DFT results

formula, space group, system, functional, result
orthorhombic Sr4Cu3Mn2O4S4, Ibam, -, "PBEsol+DMFT at 600 K, paramagnetic, with an assumed rate for phonons", DMFT-calculated specific electrical resistance at 600 K 1944 μΩ-cm; thermoelectric power calculated within DMFT at 600 K -4.7 μV K⁻¹
tetragonal MnGe2, I4/mcm, -, "r²SCAN+DMFT at 600 K with a fixed double counting, paramagnetic, with an assumed rate for phonons", DMFT-calculated specific electrical resistance at 600 K 102 μΩ-cm
tetragonal VFeCo4Ga2, P4/mmm, "double counting: fixed, bands: r2scan, kelvin: 600", "r²SCAN+DMFT at 600 K with a fixed double counting, paramagnetic, with an assumed rate for phonons", DMFT-calculated specific electrical resistance at 600 K 169 μΩ-cm; thermoelectric power calculated within DMFT at 600 K -31.3 μV K⁻¹
cubic Mn7Co, Im-3m, -, "r²SCAN+DMFT at 600 K with a fixed double counting, paramagnetic, with an assumed rate for phonons", DMFT-calculated specific electrical resistance at 600 K 119 μΩ-cm; thermoelectric power calculated within DMFT at 600 K -5.8 μV K⁻¹